Computed values

With ωB97X-D3(BJ), we obtain for the TS of the protolysis PtCl2(CO)2(g) + HI(g) → PtClI(CO)2(g) + HCl(g) (S = 0 pathway) a magnitude of the imaginary vibrational frequency of 739 cm-1 and a q_Hirshfeld (first reactant fragment) of 0.15 e.
With ωB97X-D3(BJ), we obtain for the transition state (TS) of H2O(g) + Si(CH3)(OSiH3)3(g) → CH4(g) + Si(OH)(OSiH3)3(g) (singlet path; second reactant: a molecular model of a methyl; surface modeled: a low-k organosilicate) a magnitude of the imaginary vibrational frequency of 1227 cm-1, a H–Si distance for the extra bond between the two reactants of 1.80 Å, a Mayer bond order for the additional inter-reactant H-Si bond of 0.17 and a q_Hirshfeld (first reactant fragment) of 0.04 e.
With ωB97X-D3(BJ), we obtain for the transition state of the gas-phase oxidative addition RhCl(PF3) + H2O → RhH(OH)Cl(PF3) (singlet path) a magnitude of the imaginary vibrational frequency of 1038 cm-1 and a q_Hirshfeld (first reactant fragment) of 0.14 e.
Calculations on the transition state of the gas-phase abstraction reaction between MoO2Cl2 and SiCl3 to give MoO2Cl and SiCl4 (doublet-state reaction) with ωB97X-D3(BJ) yield a magnitude of the imaginary vibrational frequency of 72 cm-1, a Mo–Si distance for the extra bond between the two reactants of 2.75 Å, a Mayer bond order for the additional inter-reactant Mo-Si bond of 0.46, a q_Hirshfeld (first reactant fragment) of -0.11 e and a spin density summed over the first reactant's atoms of 0.65.
With ωB97X-D3(BJ), we obtain for the TS of the protolysis WOCl4(g) + H2O2(g) → WO(OOH)Cl3(g) + HCl(g) (S = 0 pathway) a magnitude of the imaginary vibrational frequency of 795 cm-1 and a q_Hirshfeld (first reactant fragment) of -0.01 e.
With ωB97X-D3(BJ), we obtain for the transition state of the gas-phase reaction CH3C(O)OH + Si(NH2)4 → NH3 + Si(NH2)3(OC(O)(CH3)) (singlet path; second reactant: a molecular model of an amino group; surface modeled: silicon nitride) a magnitude of the imaginary vibrational frequency of 116 cm-1 and a q_Hirshfeld (first reactant fragment) of -0.26 e.
With ωB97X-D3(BJ), we obtain for the transition state of the gas-phase insertion MoH2Cp2 + SiF2 → MoH(SiHF2)Cp2 (singlet path) a magnitude of the imaginary vibrational frequency of 429 cm-1, a H–Si distance for the extra bond between the two reactants of 1.80 Å, a Mayer bond order for the additional inter-reactant H-Si bond of 0.35 and a q_Hirshfeld (first reactant fragment) of 0.09 e.
Calculations on the TS of the protolysis SiH2I2(g) + N2H4(g) → SiHI2NHNH2(g) + H2(g) (S = 0 pathway) with ωB97X-D3(BJ) yield a magnitude of the imaginary vibrational frequency of 1540 cm-1, a Si–H distance for the extra bond between the two reactants of 1.90 Å, a Mayer bond order for the additional inter-reactant Si-H bond of 0.19 and a q_Hirshfeld (first reactant fragment) of -0.15 e.
Calculations on the transition state of the gas-phase ligand exchange ZrCl4 + SiH2Cl2 → ZrHCl3 + SiHCl3 (singlet path) with ωB97X-D3(BJ) yield a magnitude of the imaginary vibrational frequency of 131 cm-1, a Zr–Si distance for the extra bond between the two reactants of 2.97 Å, a Mayer bond order for the additional inter-reactant Zr-Si bond of 0.21, a Zr–Cl distance for the extra bond between the two reactants of 2.77 Å, a Mayer bond order for the additional inter-reactant Zr-Cl bond of 0.33 and a q_Hirshfeld (first reactant fragment) of -0.07 e.
Calculations on the transition state of the gas-phase oxidative addition Mo(CH2CHCH2)Cp(CO) + H2O → MoH(CH2CHCH2)Cp(OH)(CO) (singlet path) with ωB97X-D3(BJ) yield a magnitude of the imaginary vibrational frequency of 1293 cm-1, a C–H distance for the extra bond between the two reactants of 1.64 Å, a Mayer bond order for the additional inter-reactant C-H bond of 0.23 and a q_Hirshfeld (first reactant fragment) of 0.15 e.
Calculations on the transition state of the gas-phase reaction HfCp2Cl2 + cyclo[CH2SiH2CH2SiH2] → Hf(CH2SiH2CH2SiH2Cl)Cp2Cl (singlet path; second reactant: a molecular model of a carbosilane ring of two Si; surface modeled: a low-k organosilicate) with ωB97X-D3(BJ) (remark: another of the model's groups binds in the highest saddle, which may lie too low) yield a magnitude of the imaginary vibrational frequency of 249 cm-1, a Hf–H distance for the extra bond between the two reactants of 2.32 Å, a Mayer bond order for the additional inter-reactant Hf-H bond of 0.15 and a q_Hirshfeld (first reactant fragment) of 0.15 e.
Calculations on the transition state of the gas-phase silylation Si(CH3)3(N(CH3)2) + Si2H6 → CH3Si(CH3)2SiH3 + SiH3N(CH3)2 (S = 0 pathway) with ωB97X-D3(BJ) yield a magnitude of the imaginary vibrational frequency of 122 cm-1 and a q_Hirshfeld (first reactant fragment) of 0.08 e.
Calculations on the gas-phase RhCl(CO)2 + CH4 → RhH(CH3)Cl(CO)2 oxidative addition transition state (S = 0 pathway) with ωB97X-D3(BJ) yield a magnitude of the imaginary vibrational frequency of 785 cm-1 and a q_Hirshfeld (first reactant fragment) of 0.04 e.
With ωB97X-D3(BJ), we obtain for the transition state for protolytic elimination of HI from TiI4 + HN(CH3)2 to form Ti(N(CH3)2)I3 in the gas phase (S = 0 pathway) a magnitude of the imaginary vibrational frequency of 821 cm-1 and a q_Hirshfeld (first reactant fragment) of -0.19 e.
With ωB97X-D3(BJ), we obtain for the transition state of the gas-phase protolysis Ru(CH3)Cp(CO)2 + HI → RuCpI(CO)2 + CH4 (singlet path) a magnitude of the imaginary vibrational frequency of 1241 cm-1, a Ru–H distance for the extra bond between the two reactants of 1.99 Å, a Mayer bond order for the additional inter-reactant Ru-H bond of 0.17 and a q_Hirshfeld (first reactant fragment) of 0.38 e.
With ωB97X-D3(BJ), we obtain for the transition state (TS) of CH3CH2SH(g) + Si(NH2)(OSiH3)3(g) → NH3(g) + Si(OSiH3)3(SCH2CH3)(g) (singlet path; second reactant: a molecular model of an amino group on oxide; surface modeled: silicon oxynitride) a magnitude of the imaginary vibrational frequency of 158 cm-1, a S–Si distance for the extra bond between the two reactants of 3.10 Å, a Mayer bond order for the additional inter-reactant S-Si bond of 0.16 and a q_Hirshfeld (first reactant fragment) of -0.20 e.
With ωB97X-D3(BJ), we obtain for the transition state of the gas-phase reaction Si(CH3)3(N(CH3)2) + SiH3OH → Si(CH3)3(OSiH3) + HN(CH3)2 (singlet path; second reactant: a molecular model of a lone silanol, in its smallest model; surface modeled: silica) a magnitude of the imaginary vibrational frequency of 152 cm-1 and a q_Hirshfeld (first reactant fragment) of 0.35 e.
With ωB97X-V, we obtain for the TS of the silylation MoOCl4(g) + SiH2Cl2(g) → MoO(SiHCl2)Cl3(g) + HCl(g) (S = 0 pathway) a magnitude of the imaginary vibrational frequency of 949 cm-1, a Mo–H distance for the extra bond between the two reactants of 1.95 Å, a Mayer bond order for the additional inter-reactant Mo-H bond of 0.24 and a q_Hirshfeld (first reactant fragment) of -0.06 e.
With ωB97X-D3(BJ), we obtain for the TS of the silylation YCl3(g) + SiH4(g) → Y(SiH3)Cl2(g) + HCl(g) (S = 0 pathway) a magnitude of the imaginary vibrational frequency of 407 cm-1 and a q_Hirshfeld (first reactant fragment) of 0.08 e.
Calculations on the transition state of the gas-phase oxidative addition Rh(MeCp) + SiH2Cl2 → Rh(SiH2Cl)(MeCp)Cl (2-step reaction in the singlet state, step 2) with ωB97X-D3(BJ) yield a magnitude of the imaginary vibrational frequency of 103 cm-1, a Rh–Cl distance for the extra bond between the two reactants of 2.47 Å, a Mayer bond order for the additional inter-reactant Rh-Cl bond of 0.42 and a q_Hirshfeld (first reactant fragment) of 0.19 e.
Calculations on the TS of the protolysis Ga(CH3)3(g) + H2O2(g) → Ga(CH3)2(OOH)(g) + CH4(g) (S = 0 pathway) with ωB97X-D3(BJ) yield a magnitude of the imaginary vibrational frequency of 1241 cm-1 and a q_Hirshfeld (first reactant fragment) of 0.08 e.
With ωB97X-D3(BJ), we obtain for the transition state of the gas-phase reaction MoOCl4 + B(OH)(OSiH3)2 → MoO(OB(OSiH3)2)Cl3 + HCl (singlet path; second reactant: a molecular model of boron's hydroxyl; surface modeled: silica) a magnitude of the imaginary vibrational frequency of 823 cm-1 and a q_Hirshfeld (first reactant fragment) of 0.05 e.
With ωB97X-D3(BJ), we obtain for the transition state of the gas-phase abstraction BBr3 + H → BBr2 + HBr (doublet path) a magnitude of the imaginary vibrational frequency of 274 cm-1, a B–H distance for the extra bond between the two reactants of 3.05 Å, a Mayer bond order for the additional inter-reactant B-H bond of 0.13, a q_Hirshfeld (first reactant fragment) of -0.07 e and a spin density summed over the first reactant's atoms of 0.78.
With ωB97X-D3(BJ), we obtain for the TS of the protolysis Zn(C2H5)2(g) + N2H4(g) → Zn(NH2NH)(C2H5)(g) + C2H6(g) (S = 0 pathway) a magnitude of the imaginary vibrational frequency of 1542 cm-1, a Zn–H distance for the extra bond between the two reactants of 1.85 Å, a Mayer bond order for the additional inter-reactant Zn-H bond of 0.15 and a q_Hirshfeld (first reactant fragment) of 0.07 e.
Calculations on the transition state of the gas-phase reaction MoCl5 + SiH(NH2)3 → MoHCl4 + SiCl(NH2)3 (doublet path; second reactant: a molecular model of a hydride on nitride; surface modeled: silicon nitride) with ωB97X-D3(BJ) yield a magnitude of the imaginary vibrational frequency of 114 cm-1, a Mo–Si distance for the extra bond between the two reactants of 3.22 Å, a Mayer bond order for the additional inter-reactant Mo-Si bond of 0.21, a q_Hirshfeld (first reactant fragment) of -0.17 e and a spin density summed over the first reactant's atoms of 1.01.
Calculations on the transition state of the gas-phase abstraction Co(acac)2 + H → Co(CH3C(O)CHC(CH2)O)(acac) + H2 (quintet path; acac: acetylacetonate) with ωB97X-D3(BJ) yield a magnitude of the imaginary vibrational frequency of 1495 cm-1, a q_Hirshfeld (first reactant fragment) of 0.01 e and a spin density summed over the first reactant's atoms of 3.54.
With ωB97X-D3(BJ), we obtain for the gas-phase Ir(CH2CHCH2)(CO)2 + Si2H6 → Ir(CH2CHCH2)(SiH3)2(CO)2 oxidative addition transition state (S = 0 pathway) a magnitude of the imaginary vibrational frequency of 165 cm-1 and a q_Hirshfeld (first reactant fragment) of 0.09 e.
With ωB97X-D3(BJ), we obtain for the transition state of the gas-phase protolysis Ir(EtCp)(chd) + N2H4 → Ir(NH2NH)(chd) + EtCpH (singlet path; EtCpH: 1-ethylcyclopentadiene, chd: 1,3-cyclohexadiene) a magnitude of the imaginary vibrational frequency of 1213 cm-1 and a q_Hirshfeld (first reactant fragment) of -0.01 e.
Calculations on the transition state of the gas-phase protolysis Ir(acac)(CO)2 + H2O2 → Ir(OOH)(CO)2 + Hacac (singlet path; Hacac: acetylacetone (enol), acac: acetylacetonate) with ωB97X-D3(BJ) yield a magnitude of the imaginary vibrational frequency of 26 cm-1 and a q_Hirshfeld (first reactant fragment) of -0.05 e.
With ωB97X-D3(BJ), we obtain for the transition state of the gas-phase reaction CoCp(CO)2 + Si(NH2)4 → Co(NH2)(CO)2 + Si(NH2)3(cyclo[CHCHCHCHCH]) (singlet path; second reactant: a molecular model of an amino group; surface modeled: silicon nitride) (remark: another of the model's groups binds in the highest saddle, which may lie too low) a magnitude of the imaginary vibrational frequency of 160 cm-1, a Co–N distance for the extra bond between the two reactants of 2.00 Å, a Mayer bond order for the additional inter-reactant Co-N bond of 0.57 and a q_Hirshfeld (first reactant fragment) of -0.28 e.
With ωB97X-D3(BJ), we obtain for the transition state of the gas-phase reaction HfCp2Cl2 + cyclo[NHSiH2NHSiH2] → Hf(cyclo[NSiH2NHSiH2])Cp2Cl + HCl (singlet path; second reactant: a molecular model of a silazane ring of two Si; surface modeled: silicon nitride) a magnitude of the imaginary vibrational frequency of 501 cm-1 and a q_Hirshfeld (first reactant fragment) of 0.06 e.
With ωB97X-D3(BJ), we obtain for the transition state of the gas-phase silylation Ti(N(CH3)2)4 + SiH4 → Ti(N(CH3)2)3(SiH3) + HN(CH3)2 (S = 0 pathway) a magnitude of the imaginary vibrational frequency of 76 cm-1 and a q_Hirshfeld (first reactant fragment) of 0.47 e.